Computed values

With GGA-PBEsol, we obtain for the band of the symmetric C-H stretch of CH3 bonded to N (2 modes per cell) at the reacting site before the step O-Hf(C5H5)(NMe2)(OH)* + H2O → O-Hf(C5H5)(OH)2* + HNMe2 (earlier: HfCp(NMe2)3 binds at O-H and loses NMe2 as HNMe2, then H2O replaces the grafted group's NMe2 with OH, releasing HNMe2) on (101) surface of α-cristobalite SiO2 with 4.9 Q³ silanols/nm² (1.6 nm² cell) (remark: not checked against measurements) an infrared intensity (per cell, field normal to the surface) of 70 km/mol.